Formula  Space group  Theory  Result  measured
AlN  F4̄3m  rev-vdW-DF2  Voigt–Reuss–Hill shear modulus 120.7 GPa; Young's modulus (Voigt–Reuss–Hill average) 300.8 GPa; second-order elastic constant C11 286.1 GPa; second-order elastic constant C12 153.3 GPa; second-order elastic constant C44 179.9 GPa  AlN (P63mc): shear modulus 131 GPa, Young's modulus 320 GPa (ceramic, 170 W/m/K grade substrate)
SrTaNO2  C2/m  r2SCAN+SOC  Voigt–Reuss–Hill shear modulus 110.6 GPa; Young's modulus (Voigt–Reuss–Hill average) 278.5 GPa; Hill-averaged Poisson ratio 0.259; isotropic aggregate VP 6.547 km/s; isotropic aggregate VS 3.735 km/s  -